DFT results

LaCuGa5 (space group P4/mmm) / r²SCAN / mean Bader basin volume (La) 20.9 Å³ / mean Bader basin volume (Cu) 14.8 Å³ / mean Bader basin volume (Ga) 20.0 Å³
Au6Ga2Ge (space group C2/m) / r²SCAN / absorption of a small sphere in water (400 to 700 nm) 15 μm²/μm³ / absorption of a small sphere in water (700 to 1350 nm) 2.6 μm²/μm³
Er3Cu4Si4 (space group Immm) / r²SCAN / plasma frequency 3.25 eV / rms Fermi velocity 5.77 ×10⁵ m/s / resistivity times mean free path 29.2 ×10⁻¹⁶ Ω m² / lowest plasma frequency 2.49 eV / highest plasma frequency 4.02 eV / resistivity times mean free path along best axis 21.0 ×10⁻¹⁶ Ω m²
PuSnCl5 (space group P21/m) / HSE06 / computed band gap 3.21 eV
CsBiS2 (space group R-3m) / r2SCAN+rVV10 / electron density of states mass 0.38 m_e / effective density of conduction states at 300 K 5.8e+18 per cm³ / distance to the next conduction band 1.38 eV / hole mass 1.1 m_e / hole density of states mass 4.9 m_e / effective density of valence states at 300 K 2.7e+20 per cm³
Rb6Sn2S7 (space group P212121) / r2SCAN+rVV10 / elastic constant (C11) 33.1 GPa / elastic constant (C12) 13.4 GPa / elastic constant (C13) 9.3 GPa / elastic constant (C22) 32.6 GPa / elastic constant (C23) 13.8 GPa / elastic constant (C33) 38.0 GPa
Ag12ZnSn3 (space group P4/mmm) / r²SCAN / mean Bader basin volume (Ag) 18.0 Å³ / mean Bader basin volume (Zn) 14.0 Å³ / mean Bader basin volume (Sn) 20.6 Å³
PdPtCu2 (space group Cmmm) / r²SCAN / plasma frequency 6.24 eV / rms Fermi velocity 5.84 ×10⁵ m/s / resistivity times mean free path 8.54 ×10⁻¹⁶ Ω m² / lowest plasma frequency 5.71 eV / highest plasma frequency 6.98 eV / resistivity times mean free path along best axis 6.31 ×10⁻¹⁶ Ω m²